DFT results

formula & symmetry & case & method & remark & electron effective mass [m_e] & experiment \\
\hline
wurtzite GaP & P63mc & - & LDA & - & 0.17 & GaP (F-43m): electron mass = 0.25 m_e (n-type, cyclotron mass, B along [100], pulsed-field cyclotron resonance) \\
CaZn2P2 & P-3m1, #164 & - & revPBE & - & 0.34 & - \\
Mg2ZnO3 & I4/mmm, #139 & - & MS2 & - & 0.29 & - \\
AlH3 & R-3c & at 20 GPa & GLLB-SC & - & 0.36 & - \\
antifluorite Li2Se & - & - & PW91 & - & 0.30 & - \\
rocksalt SrS & - & - & PBEsol & - & 0.40 & - \\
Rb4ClF3 & Pm-3m & - & r2SCAN & - & 0.48 & - \\
3C-SiC & F-43m, #216 & -3% uniaxial strain along [001] & PBE & doubtful: the result may have an error that comes from the set-up or the analysis & 0.30 & unstrained SiC (zincblende, F-43m): electron mass = 0.31 m_e \\
zincblende AlAs & F-43m, #216 & -3.6% uniaxial strain along [110], other dimensions held & PBEsol+D3 & doubtful & 0.30 & unstrained AlAs (zincblende, F-43m): electron mass = 0.35 m_e (X minimum) \\
BaF2 & Fm-3m & on the lattice of PbF2 & RPBE & - & 0.49 & - \\
GaAlP2 & P-4m2, #115 & - & PBEsol & doubtful & 0.34 & - \\
B2 CsBr & - & at 4 GPa & PBE & - & 0.50 & - \\